(100) tetragonal LaAgOSe surface in P4/nmm, t<sub>film</sub> = 4.1 Å / vdW-DF2 / electron affinity: 4.1 eV
(110) orthorhombic RbPS<sub>3</sub> surface in Immm, t<sub>film</sub> = 21.4 Å / LDA / electron affinity: 3.5 eV
(110) orthorhombic KNaPdSe<sub>2</sub> surface in Cmc2<sub>1</sub>, t<sub>film</sub> = 10.7 Å / PBEsol / electron affinity: 3.7 eV
(001) orthorhombic Sr<sub>2</sub>SiO<sub>4</sub> surface in Fddd, t<sub>film</sub> = 16.1 Å / r2SCAN / electron affinity: 1.9 eV